First-principles data

We ran r2SCAN molecular dynamics on one impact of a neutral 25 eV Ar atom on Si(100)-(2×1):Cl with one Cl per dimer Si atom (incident along the normal, on a line that passes 0.51 Å from Cl 1.9 Å above the top and 0.27 Å from Si at the top, slab at 0 K, depths below the host's highest atom, negative above it) (remark: one trajectory, not a mean) and found that its ΔE_pot at 1.2 fs is -0.01 eV, its ΔE_pot at 7.1 fs is 0.08 eV, its ΔE_pot at 13.1 fs is 1.13 eV, its ΔE_pot at 19.4 fs is 6.95 eV, its ΔE_pot at 24.1 fs is 12.24 eV and its ΔE_pot at 29.8 fs is 8.91 eV.
When one impact of a neutral 5 eV H atom on bare W(110) (incident along the normal, aimed at a point 0.1 Å from the highest W atom, on a line that passes 0.10 Å from W at the top and 1.48 Å from W 2.1 Å below the top, slab at 0 K, depths below the host's highest atom, negative above it) is calculated with r2SCAN molecular dynamics (remark: one trajectory, not a mean; leaves out the loss to the electrons, which may be larger), the ΔE_pot at 10.5 fs is -1.05 eV and the ΔE_pot at 50.5 fs is 0.06 eV.